Computed values

formula & symmetry & case & theory & remark & result \\
\hline
Cu2 Mg1 S2 Se2 Si1 (100) & No. 5 & - & r²SCAN+rVV10 & - & electron affinity (semilocal DFT) 3.25 eV; semilocal ionization energy 4.96 eV \\
indium monosulfide (InS) & No. 58 & $\mathrm{Co_{In}}$ & the study of a defect (r²SCAN, along one configuration coordinate) & - & full width at half-maximum (FWHM) of the defect-related PL band at 300 K 0.31 eV; defect Huang-Rhys factor S 11.8 \\
Ag2 Hg1 I2 (100) & No. 12 & - & r²SCAN+rVV10 & about 0.3 eV more on a face of like energy & electron affinity (semilocal DFT) 4.32 eV; semilocal ionization energy 5.44 eV \\
Cd1 Li2 S4 Sn1 & No. 31 & - & the study of doping limits (r²SCAN, against HSE06's band edges) & - & n-type Fermi-level pinning position below the conduction band edge 0.58 eV; p-type doping limit above the VBM 1.01 eV \\
S8 Sc1 Zr4 & No. 166 & - & r²SCAN & - & theoretical E$_g$ 0.0 eV \\
Ge1 Sn3 Te4 & No. 221 & - & HSE06 & - & theoretical E$_g$ 0.0 eV \\
Ga7 Gd24 In1 O48 & No. 8 & - & r²SCAN & - & bulk elastic modulus 144 GPa \\
Al2 Mo1 Zn1 & No. 139 & - & r²SCAN, from the Fermi surface & - & average unscreened plasma frequency 2.05 eV \\
Bi1 Nd2 O1 & No. 129 & - & r²SCAN & - & bulk elastic modulus 79 GPa \\
TiMoB2 & Amm2 & (001) surface & RPBE & - & O adsorption energy (RPBE) -1.867 eV \\
FeCoB2 & Pmc21 & (102) surface & BEEF-vdW, on RPBE's structures & - & energy of adsorption E$_{ad}$ of oxygen at the BEEF-vdW level -0.68 eV \\
CaZn2N2 & P-3m1 & - & r²SCAN & - & lowest antisite pair formation energy 3.09 eV \\